Computed values

When Al$_2$Ga$_4$N$_3$Sb$_3$ [Cm, No. 8] is calculated with rSCAN (remark: doubtful), the density of states within about 0.4 eV of the Fermi level is 0.220 states/eV per atom. When NbO$_8$TiV$_2$ [Cmm2, No. 35] is calculated with AM05, the density of states within about 0.4 eV of the Fermi level is 0.399 states/eV per atom, the spin polarisation near the Fermi level is 77.86 % and the largest spin moment on one atom is 1.366 μB. We ran DFT (LDA) on Cl (chlorine) [Fmmm, No. 69] (at 2 GPa) and found that its density of states within about 0.4 eV of the Fermi level is 0.439 states/eV per atom and its highest zone-centre vibration of the computed cell is 378.2 cm⁻¹. We ran DFT (PBEsol) on AlCu [Fd-3m, No. 227] (remark: doubtful) and found that its density of states within about 0.4 eV of the Fermi level is 0.344 states/eV per atom. When HfNb2TiO8 [Cmm2] is calculated with LAK (remark: doubtful), the density of states within about 0.4 eV of the Fermi level is 0.351 states/eV per atom and the spin polarisation near the Fermi level is 90.03 %. Measurements on MnPt3 (Cu3Au type, Pm-3m) find an ordered moment of 3.6 μB (for Mn, 77 K, neutron diffraction and magnetization). When L12 MnPt$_3$ (ferromagnetic) is calculated with DFT (PBE), the density of states within about 0.4 eV of the Fermi level is 0.791 states/eV per atom, the spin polarisation near the Fermi level is 33.98 % and the largest spin moment on one atom is 3.746 μB. We ran AM05 on B$_8$MoTiZr$_2$ [Pmmm, No. 47] and found that its density of states within about 0.4 eV of the Fermi level is 0.249 states/eV per atom. When NbMo3S8 [P-6m2] (+1.5% uniaxial strain along [0001]) is calculated with GFN1-xTB (tight binding) (remark: doubtful: it relaxed to a cell whose proportions differ from the given one's by over 8%), the density of states within about 0.4 eV of the Fermi level is 0.227 states/eV per atom, the energy relative to the unstrained cell is 0.986 meV/atom and the uniaxial stress, positive in tension is 1.156 GPa. When GePd$_2$ [Pnma, No. 62] is calculated with DFT (PBE), the density of states within about 0.4 eV of the Fermi level is 0.228 states/eV per atom. When TaV4Si3 [I4/mcm] is calculated with rVV10, the density of states within about 0.4 eV of the Fermi level is 0.765 states/eV per atom. When IrAl5 [R-3c] (+1.6% biaxial strain in the (0001) plane, other dimensions held) is calculated with DFT (PBE), the density of states within about 0.4 eV of the Fermi level is 0.437 states/eV per atom. When Cd$_3$Cu$_2$O$_8$Sn$_3$ [P4mm, No. 99] is calculated with r2SCAN+D3(BJ), the density of states within about 0.4 eV of the Fermi level is 0.248 states/eV per atom, the spin polarisation near the Fermi level is -4.64 % and the largest spin moment on one atom is 0.142 μB. When As$_6$Ga$_5$Sb [P31m, No. 157] is calculated with DFT (PBEsol), the density of states within about 0.4 eV of the Fermi level is 0.204 states/eV per atom. When Mo$_7$N$_8$V [P3m1, No. 156] is calculated with DFT (r2SCAN), the density of states within about 0.4 eV of the Fermi level is 0.417 states/eV per atom. We ran r2SCAN+rVV10 on C$_3$NbTaV [C2/m, No. 12] (C2/m-type order, 67% pairs of dissimilar atoms) and found that its density of states within about 0.4 eV of the Fermi level is 0.378 states/eV per atom. When HfN$_6$Zr$_5$ [P-6m2, No. 187] (ε$_{biax}$ = +1.2% in the (10-10) plane) is calculated with DFT (r2SCAN), the density of states within about 0.4 eV of the Fermi level is 0.274 states/eV per atom, the energy relative to the unstrained cell is 5.901 meV/atom and the mean in-plane stress, positive in tension is 6.646 GPa.